a-Ga-Zn-O (cation ratio Ga:Zn = 1:2), O atom (bonded to 4 Zn; 2.64 Å from the defect) at an O vacancy with one H 2.6 Å away (charge -1; as H on metal; the missing O was bonded to 4 Zn; the metals nearest to the vacant site are Zn at 1.5 Å, Zn at 1.6 Å, Zn at 1.8 Å, Zn at 2.1 Å and Zn at 3.5 Å)
functional: r²SCAN
remark: such values missed their lab check; a learned potential made the glass; metals trap two of the electrons, and in HSE06 such forms are almost never as stable as charge +1
C_Q(¹⁷O): -3.44 MHz
η (EFG): 0.48

a-Ga-Zn-O (cation ratio Ga:Zn = 5:1), O atom (bonded to 2 Ga and 1 Zn; 3.06 Å from the defect) at an O vacancy (charge +2; the missing O was bonded to 2 Ga and 1 Zn; nearest metals Ga at 2.1 Å, Ga at 2.5 Å, Zn at 2.6 Å, Ga at 2.9 Å and Ga at 3.3 Å)
functional: HSE06 on r2SCAN geometries
remark: such values missed their lab check; a learned potential made the glass; includes a lasting rearrangement of the glass
C_Q(¹⁷O): 6.56 MHz

amorphous In-Ga oxide (In:Ga = 1:5), O atom (bonded to 3 Ga; 3.66 Å from the defect) at interstitial H (charge -1; as a hydroxyl; nearest metals Ga at 2.4 Å, Ga at 2.5 Å, In at 2.6 Å, Ga at 3.0 Å and Ga at 3.1 Å)
functional: LAK on r2SCAN geometries
remark: such values missed their lab check; a learned potential made the glass; metals trap two of the electrons, and in HSE06 such forms are almost never as stable as charge +1
C_Q(¹⁷O): 5.17 MHz

amorphous indium gallium zinc oxide with an atomic ratio of In:Ga:Zn = 3:2:1, O atom (bonded to 1 In and 2 Ga; 3.48 Å from the defect) at interstitial H (charge +1; as a hydroxyl; nearest metals Zn at 2.4 Å, In at 2.6 Å, Zn at 2.8 Å, Ga at 3.2 Å and Ga at 3.4 Å)
functional: r²SCAN
remark: such values missed their lab check; a learned potential made the glass
C_Q(¹⁷O): 6.18 MHz
η (EFG): 0.40

amorphous indium gallium zinc oxide with an atomic ratio of In:Ga:Zn = 2:1:2, O atom (bonded to 1 In, 1 Ga and 1 Zn; 3.01 Å from the defect) at interstitial H (charge +1; as a hydroxyl; nearest metals In at 2.6 Å, In at 2.7 Å, Ga at 2.7 Å, In at 2.8 Å and In at 3.0 Å)
functional: LAK on r2SCAN geometries
remark: such values missed their lab check; a learned potential made the glass; the sign means little, as η is near 1
C_Q(¹⁷O): -2.79 MHz

a-Ga-Zn-O (cation ratio Ga:Zn = 1:1), O atom (bonded to 3 Zn; 3.20 Å from the defect) at an O vacancy holding one H (charge +1; as H on metal; the missing O was bonded to 1 Ga and 2 Zn; nearest metals Ga at 1.7 Å, Zn at 2.0 Å, Zn at 2.2 Å, Zn at 2.9 Å and Zn at 3.8 Å)
functional: HSE06 on r2SCAN geometries
remark: such values missed their lab check; a learned potential made the glass
C_Q(¹⁷O): 5.50 MHz

amorphous indium gallium zinc oxide with an atomic ratio of In:Ga:Zn = 10:1:1, O atom (bonded to 4 In; 3.18 Å from the defect) at an O vacancy with one H 2.1 Å away (charge -1; as H on metal; the missing O was bonded to 3 In and 1 Zn; the metals nearest to the vacant site are In at 1.6 Å, In at 1.8 Å, Zn at 2.4 Å, In at 2.8 Å and In at 3.5 Å)
functional: LAK on r2SCAN geometries
remark: such values missed their lab check; a learned potential made the glass; it may ionize in a larger cell; metals trap two of the electrons, and in HSE06 such forms are almost never as stable as charge +1; the sign means little, as η is near 1
C_Q(¹⁷O): 1.27 MHz

amorphous In-Ga-Zn oxide (In:Ga:Zn = 1:2:1), O atom (bonded to 3 Ga; 2.62 Å from the defect) at an O vacancy (charge +2; the missing O was bonded to 1 In, 1 Ga and 1 Zn; nearest metals Zn at 2.5 Å, In at 2.8 Å, Ga at 2.9 Å, Ga at 3.2 Å and Zn at 3.3 Å)
functional: HSE06 on r2SCAN geometries
remark: such values missed their lab check; a learned potential made the glass; the sign means little, as η is near 1
C_Q(¹⁷O): 5.96 MHz